DFT results

Sb2TeSe2(0001) covered by cubic zirconia(111) by r2SCAN+rVV10 with HSE06 band edges -> valence band offset of the film with respect to the substrate -2.93 eV, conduction band offset of the film with respect to the substrate 1.56 eV
iridium(001) coating on K-ended potassium magnesium fluoride (001) by r2SCAN+rVV10 (remark: this method failed a lab check: a work of adhesion's change between two substrates) -> W_sep 0.39 J/m2, metal–substrate work of adhesion Wa (not exceeding 2σ_metal) 0.39 J/m2, Young's contact angle 153 deg
Si in place of Ga at the interface of Al(001) on GaAs(001), ending in As, 1.56×10¹⁴ per cm² by DFT-HSE06 (remark: an idealized interface; the same calculation in r2SCAN failed its lab check on Si and Ge) -> electron SBH 0.13 eV, Schottky barrier height for holes 1.22 eV
osmium(0001) coating on polar orthorhombic hafnia-structured hafnium oxide (210) by r2SCAN+rVV10 -> separation between the metal and substrate slabs 1.98 angstrom